Relaxed structures from a DFT study of interstitial O near the interface of Al2O3 on Si(001)

They can include metastable forms and reference structures, such as a clean host or a free molecule. Learned potentials proposed many of the starting structures, and made any amorphous part.

A periodic cell (Al108H8O187Si208, charge -2), relaxed in HSE06:
511
Lattice="10.8885 10.8885 0 -10.8885 10.8885 0 0.0498 0.3116 31.9149" pbc="T T T"
O -1.157 1.653 0.104
O 1.457 4.263 0.062
O 3.991 7.097 0.141
O 1.41 15.095 0.102
O -6.869 7.053 0.17
Si 0.216 5.296 0.513
Si -5.79 5.886 0.545
Si 5.064 5.916 0.517
Si -4.901 10.417 0.505
Si 6.001 10.404 0.473
Si -2.547 13.462 0.526
Si 0.195 16.15 0.535
Si -2.544 2.576 0.564
Si 2.528 3.176 0.73
Si -7.877 8.222 0.707
Si 2.993 8.251 0.733
Si -3.174 8.76 0.672
Si 7.739 8.763 0.675
Si -0.217 11.348 0.656
Si 2.531 14.052 0.726
Si -0.194 0.425 0.83
Si 1.348 6.954 1.823
Si 6.772 6.97 1.834
Si -4.038 12.226 1.836
Si 6.838 12.217 1.837
Si 1.343 17.834 1.803
Si -1.345 4.176 1.878
Si -4.11 6.968 1.857
Si -1.409 9.712 1.884
Si -1.366 15.041 1.886
Si 4.08 4.342 1.991
Si -6.616 9.665 1.99
Si 4.292 9.675 1.987
Si 9.455 9.693 1.973
Si 1.395 12.425 1.98
Si 4.084 15.21 1.996
Si 1.408 1.583 2.056
Si -2.698 5.599 3.176
Si 0.012 8.323 3.183
Si 2.827 11.038 3.239
Si -5.389 13.727 3.156
Si 5.497 13.715 3.164
Si -2.714 16.481 3.17
Si 0.02 19.186 3.205
Si 2.686 5.662 3.323
Si -8.051 11.043 3.263
Si -2.698 11.035 3.349
Si -0.024 13.742 3.333
Si 2.681 16.544 3.31
Si -0.025 2.896 3.369
Si -5.376 8.272 3.375
Si 5.519 8.269 3.37
Si 8.161 11.04 3.384
Si -4.046 4.215 4.546
Si -4.052 15.105 4.55
Si -1.348 6.967 4.572
Si -9.481 9.67 4.566
Si 1.406 9.672 4.557
Si -6.737 12.429 4.614
Si 4.135 12.423 4.608
Si 1.36 15.133 4.646
Si -1.352 17.836 4.576
Si -1.351 1.515 4.704
Si 1.365 4.269 4.673
Si -6.807 6.958 4.674
Si 4.087 6.964 4.678
Si -4.025 9.646 4.702
Si 6.846 9.643 4.722
Si -1.343 12.389 4.696
Si -5.41 5.563 5.947
Si 0.057 0.131 5.968
Si -2.716 2.903 5.999
Si 2.759 2.88 5.975
Si 0.007 5.635 5.994
Si 5.477 5.565 5.953
Si -8.151 8.338 5.995
Si -2.659 8.293 6.018
Si 2.735 8.342 5.992
Si 8.229 8.287 6.018
Si 0.061 11.015 5.97
Si -5.404 11.053 6
Si 5.463 11.05 6.006
Si -2.712 13.785 5.99
Si 2.753 13.766 5.972
Si 0.004 16.498 5.984
Si 1.403 1.503 7.333
Si 4.123 4.232 7.33
Si -1.341 4.256 7.349
Si -4.053 6.925 7.334
Si 6.834 6.924 7.337
Si -6.782 9.689 7.348
Si -1.29 9.671 7.345
Si 9.595 9.672 7.341
Si 1.401 12.389 7.336
Si -1.343 15.134 7.349
Si 4.123 15.118 7.323
Si 1.384 17.856 7.345
Si 1.388 6.979 7.354
Si 4.095 9.689 7.356
Si -4.047 12.413 7.363
Si 6.833 12.413 7.36
Si 0.027 2.87 8.688
Si -2.689 5.6 8.72
Si 2.772 5.599 8.686
Si -5.408 8.312 8.689
Si 0.048 8.335 8.724
Si 5.476 8.311 8.689
Si -8.14 11.037 8.712
Si -2.654 11.041 8.695
Si 2.743 11.034 8.72
Si 8.228 11.04 8.69
Si -5.418 13.779 8.704
Si 0.025 13.753 8.691
Si 5.468 13.78 8.703
Si -2.69 16.486 8.719
Si 2.772 16.484 8.682
Si 0.047 19.221 8.715
Si 1.4 4.237 10.03
Si -4.02 9.671 10.037
Si 6.863 9.671 10.035
Si -6.773 12.406 10.038
Si 4.117 12.404 10.036
Si 1.4 15.121 10.026
Si -1.32 1.511 10.083
Si -4.044 4.234 10.068
Si -6.756 6.945 10.064
Si 4.132 6.947 10.068
Si -1.325 6.985 10.056
Si -9.496 9.682 10.093
Si 1.39 9.68 10.104
Si -1.318 12.398 10.092
Si -4.047 15.123 10.07
Si -1.329 17.879 10.05
Si -2.71 2.863 11.438
Si 2.743 2.859 11.387
Si -5.354 5.618 11.44
Si 0.044 5.617 11.374
Si -8.123 8.302 11.42
Si -2.672 8.328 11.441
Si 2.761 8.295 11.428
Si 8.208 8.331 11.44
Si -5.366 11.072 11.361
Si 5.52 11.07 11.362
Si 2.742 13.739 11.382
Si -2.71 13.756 11.44
Si -5.356 16.51 11.443
Si 0.047 16.513 11.36
Si 0.028 0.147 11.474
Si 0.031 11.034 11.484
Si -1.343 4.289 12.708
Si -6.699 9.694 12.671
Si 4.185 9.69 12.67
Si -6.732 15.081 12.691
Si 4.157 15.07 12.681
Si -1.341 15.193 12.696
Si 1.402 1.53 12.806
Si 1.381 6.933 12.791
Si -3.982 6.973 12.848
Si 9.52 9.691 12.849
Si -4.059 12.382 12.829
Si 1.417 12.405 12.813
Si 6.831 12.376 12.829
Si 1.381 17.831 12.775
Si -1.36 9.684 12.854
Si -3.986 17.863 12.853
Si 2.818 5.516 14.025
Si -8.026 11.008 14.049
Si -0.027 13.846 14.036
Si 2.828 16.417 13.996
Si -0.045 2.942 14.069
Si -5.346 8.437 14.104
Si 5.523 8.429 14.104
Si 2.864 10.982 14.072
Si -2.611 5.574 14.217
Si -0.003 8.281 14.177
Si -5.435 13.774 14.157
Si 5.44 13.754 14.151
Si -2.596 16.476 14.217
Si -0.006 19.176 14.161
Si -2.732 11.045 14.262
Si 8.151 11.044 14.275
Si -6.726 6.976 15.242
Si 4.152 6.974 15.261
Si -9.446 9.693 15.346
Si 1.446 4.176 15.386
Si 1.455 9.661 15.39
Si 1.457 15.084 15.353
Si -1.389 1.655 15.525
Si -6.793 12.393 15.539
Si -1.362 12.55 15.475
Si -4.039 15.104 15.509
Si 6.821 15.09 15.5
Si 4.117 12.355 15.555
Si -1.287 6.937 15.677
Si -4.107 9.709 15.717
Si 6.774 9.687 15.71
Si -1.277 17.842 15.684
Si 0.446 0.586 16.445
Si 0.475 11.502 16.403
Si -5.193 5.909 16.632
Si 5.704 5.911 16.632
Si -8.739 13.15 16.599
Si 2.18 13.179 16.558
Si 2.695 19.052 16.584
Si 2.682 8.112 16.656
Si 0.549 16.713 16.745
Si 0.504 5.785 16.777
Si -2.903 8.106 17.021
Si -2.869 13.648 16.988
Si 7.925 13.625 17.014
Si -2.905 19.003 17.034
Si 5.613 11.311 17.107
Si -5.277 11.383 17.063
O 1.587 17.941 17.11
O 1.566 6.993 17.177
O -4.05 6.936 17.251
O -4.024 17.806 17.255
O -3.866 12.304 17.456
O 6.975 12.268 17.497
H 4.892 5.343 17.716
O 3.617 8.683 17.824
O -7.273 8.752 17.755
H 0.132 11.224 17.821
H 4.921 16.244 17.759
H -10.761 11.134 17.852
O 0.376 5.024 18.219
O 2.256 13.264 18.215
O 0.514 15.959 18.192
O -8.672 13.231 18.252
O -2.688 3.425 18.411
O -2.337 8.724 18.396
O 8.53 8.785 18.386
O -2.454 14.284 18.386
O 5.229 11.23 18.735
O -5.69 11.377 18.683
Al 1.138 3.648 19.247
O 1.49 10.082 19.275
Al -3.782 11.792 19.318
Al 1.708 11.773 19.294
Al 1.122 14.55 19.254
O 2.575 4.734 19.403
Al -7.15 8.36 19.432
O -9.266 10.115 19.361
Al 7.047 11.774 19.431
Al 3.814 8.247 19.49
O -2.022 11.495 19.549
Al -9.189 11.826 19.468
O 5.517 7.628 19.619
O -5.468 7.672 19.633
O 8.801 11.514 19.613
O 2.556 15.58 19.621
O 0.375 2.097 19.72
Al 1.219 6.083 19.695
O 0.432 12.96 19.674
O -5.375 15.657 19.68
O -2.988 5.699 19.807
O 5.459 15.615 19.831
Al 1.212 16.971 19.755
Al -2.215 9.662 19.912
O -2.86 16.551 19.862
O 2.256 7.532 19.954
Al 8.67 9.637 19.951
O 2.292 18.404 19.966
Al -3.328 3.823 20.093
Al -4.64 6.216 20.068
O -0.186 7.203 20.051
Al -3.054 14.721 20.072
Al -4.544 17.062 20.114
O -0.132 18.139 20.094
O -3.961 10.219 20.19
O -4.13 13.239 20.177
Al 0.894 8.799 20.337
O 6.935 10.161 20.348
O 6.544 13.192 20.288
Al 3.983 4.536 20.422
Al -6.465 11.222 20.369
Al 0.914 19.714 20.367
Al 4.534 11.081 20.471
O 2.984 11.938 20.517
O 0.299 15.601 20.541
Al -1.048 1.639 20.64
O 0.489 4.689 20.63
Al -1.815 6.76 20.622
O -6.582 9.526 20.632
O -7.915 12.143 20.63
Al -0.961 12.455 20.597
Al 3.956 15.327 20.612
O 4.335 9.387 20.745
O -0.697 9.605 20.805
Al -1.666 17.539 20.761
O -0.665 20.576 20.786
Al -4.871 8.846 20.933
O -1.874 3.161 21.019
Al 6.074 8.662 21.05
O -2.843 8.213 21.08
O -1.713 13.974 21.137
O -2.745 19.001 21.102
O -6.51 14.094 21.489
O 3.471 5.668 21.72
O 4.179 13.93 21.663
O -4.756 6.634 21.809
O 6.122 6.646 21.843
Al -4.874 13.489 21.791
O -5.64 11.763 21.853
O -3.803 14.986 21.938
O 5.321 11.618 21.97
O -0.196 11.78 22.008
O 6.954 14.982 22.024
O 3.466 16.406 22.026
O -0.23 0.997 22.093
Al -0.416 4.747 22.104
O -1.828 5.827 22.142
O 1.417 9.187 22.117
Al 2.824 12.823 22.051
Al 5.913 13.394 22.084
Al -0.325 15.262 22.146
O 1.409 20.076 22.103
O -1.695 16.538 22.243
O 1.569 14.063 22.307
Al -7.599 12.944 22.367
Al -0.186 10.02 22.514
Al -0.204 20.929 22.52
O 1.943 3.297 22.564
O -4.727 9.243 22.707
Al -2.456 3.194 22.84
Al -6.197 6.508 22.785
O 6.362 9.165 22.78
Al 2.265 4.996 22.873
Al 4.625 6.326 22.921
Al 8.267 8.455 22.924
Al -2.759 8.559 22.9
Al 6.817 10.961 22.934
O 7.485 12.602 22.863
O 0.74 5.865 22.952
Al -4.358 11.055 23.013
O -3.678 12.717 23.001
Al -2.496 14.022 22.955
Al 2.246 15.537 22.993
Al -3.638 5.618 23.083
Al -3.566 16.462 23.086
O 0.778 16.456 23.071
O -0.847 19.108 23.107
Al 0.689 2.119 23.217
O -0.674 3.375 23.173
O -0.948 8.426 23.229
O -6.92 7.993 23.265
O 4.092 7.96 23.264
O 8.535 10.246 23.252
O -2.673 10.342 23.29
O -8.582 11.792 23.301
O 2.171 11.81 23.321
Al 2.533 8.764 23.392
O -0.754 13.977 23.427
Al 2.367 19.609 23.456
Al 0.43 12.6 23.566
O -3.261 7.218 23.936
O -5.159 16.251 23.925
Al 0.01 7.124 23.994
O -6.391 13.564 23.995
O 5.395 13.634 23.973
O 5.521 16.472 24.004
Al 0.018 17.822 23.951
O -3.158 18.023 23.97
O -2.821 4.389 24.231
O 3.302 5.358 24.209
O -0.2 10.877 24.232
Al -6.021 9.206 24.333
Al 5.079 9.188 24.259
O -2.81 15.214 24.276
O 0.083 21.386 24.274
O 3.042 15.005 24.448
O 5.884 10.834 24.518
O -5.429 10.912 24.485
O 1.479 7.958 24.576
O 3.331 9.834 24.612
O 1.454 18.644 24.606
Al 4.812 15.089 24.717
Al -6.273 15.184 24.701
O -7.82 9.676 24.818
Al -1.81 10.533 24.825
Al 9.318 10.419 24.882
O 0.857 2.071 24.956
Al -9.133 11.242 25.001
Al 2.288 11.321 25.074
Al 5.204 12.312 25.087
Al -6.296 12.277 25.185
O -0.621 6.155 25.326
O 1.127 12.891 25.33
O -0.59 17.002 25.386
Al -1.996 5.05 25.613
Al -3.506 7.704 25.643
O 5.727 8.247 25.636
O 3.56 12.461 25.649
Al -1.98 15.926 25.607
Al 7.429 7.654 25.661
O -5.191 8.342 25.654
O 8.565 9.029 25.662
O -2.372 9.089 25.676
Al 2.404 14.008 25.86
O -7.858 12.32 25.962
Al 2.01 8.373 26.232
O -2.422 11.542 26.151
O 8.705 11.473 26.188
Al 1.965 19.394 26.217
Al 1.744 2.764 26.312
O 1.747 4.696 26.427
O -3.172 6.108 26.406
O 1.532 10.186 26.411
O -3.147 16.945 26.437
O -9.6 10.214 26.531
O -5.222 12.857 26.515
O -6.43 15.219 26.466
O 4.555 15.216 26.487
O 5.976 12.887 26.567
O 3.451 7.355 26.747
O 1.896 15.733 26.658
O -1.004 15.064 26.818
O 3.49 18.312 26.768
O -1.035 4.242 26.874
Al 0.259 5.63 26.906
Al 3.251 5.579 26.94
Al 0.305 16.638 26.962
Al -3.689 12.264 27.098
Al 3.462 16.586 27.084
O 0.804 7.444 27.156
Al 7.484 12.246 27.167
O 0.855 18.374 27.23
Al -2.684 9.78 27.344
O 0.553 2.018 27.399
Al 5.174 8.042 27.391
Al -5.72 8.093 27.43
Al 8.277 9.716 27.352
O 7.303 8.252 27.636
O -3.616 8.281 27.661
Al 0.454 10.835 27.689
O 2.839 13.717 27.695
Al 4.832 13.725 27.683
Al -6.242 13.771 27.721
O -0.934 9.714 27.861
Al -10.615 11.07 27.857
Al -1.277 13.794 27.948
O -0.944 20.548 27.922
Al -0.996 2.767 28.014
O -8.067 13.877 27.961
Al -3.253 6.575 28.146
O -3.008 13.521 28.106
O 8.079 13.574 28.073
O -3.895 10.894 28.173
O 7.081 10.862 28.158
Al -3.24 17.453 28.158
O -5.209 6.518 28.251
O 5.72 6.55 28.287
O 4.713 9.384 28.345
O -0.274 12.365 28.281
Al -0.25 8.11 28.418
O -6.195 9.376 28.434
O -1.436 6.862 28.497
O -1.4 17.721 28.496
Al -0.222 19.03 28.49
O 0.571 5.225 28.693
Al 1.953 15.061 28.725
O 0.539 16.072 28.708
O 3.278 5.332 28.812
O -6.511 12.206 28.833
O 4.49 12.205 28.774
O 3.397 16.1 28.843
O 1.817 10.946 28.917
Al 2.765 12.411 28.926
O -9.179 10.942 29.03
O 10.027 12.01 28.995
Al -8.267 12.414 29.003
O 5.72 14.62 28.952
O -5.309 14.673 28.958
Al 1.91 4.18 29.071
Al -5.477 10.746 29.134
Al 5.508 10.707 29.073
O -2.925 5.254 29.318
O -2.909 16.086 29.284
Al 4.965 5.42 29.369
Al 5.091 16.225 29.41
Al -3.623 14.516 29.5
Al 7.459 14.484 29.471
Al -1.052 5.373 29.58
O -1.016 14.332 29.633
Al -1.059 16.25 29.588
O -0.972 3.524 29.698
O 0.544 8.624 29.809
O 1.676 13.579 29.811
O 1.553 2.642 30.012
O 0.473 19.438 29.975
Al 0.006 12.949 30.085
Al -0.166 1.996 30.337
Al -9.557 9.916 30.427
Al 1.387 9.954 30.35
O 5.726 10.841 30.816
O -5.152 10.896 30.851
O 0.389 11.345 31.013
O -5.445 16.448 31.016
O -0.583 6.011 31.145
O -3.374 14.044 31.135
O 7.575 14.02 31.135
O 5.516 16.424 31.054
H -2.696 8.69 31.21
H 8.257 8.699 31.227
O -0.64 16.814 31.175
O -10.426 11.264 31.271
O -8.254 9.535 31.459
O 2.547 9.604 31.53
H -7.495 13.729 31.586
H 3.368 13.721 31.556
O -1.129 12.878 31.898
